First-principles data

## Ir(100) with adsorbed CCHCHCHCHC
optB88-vdW//rev-vdW-DF2 results
remark: the same calculation in rev-vdW-DF2 missed its lab check
formation energy relative to CH$_4$(g) and H$_2$(g): 5.52 eV

## Si vacancy near the SiO$_2$/Si(111) interface, interface 2, 1.5 Å deep in Si, site with Si coordination number 4, μ$_e$ at the VBM of Si, Si as the atomic reservoir
r²SCAN results
remark: one site in one model; includes a wider rearrangement of the stack; not checked against measurements
defect formation energy in charge state 0: 3.29 eV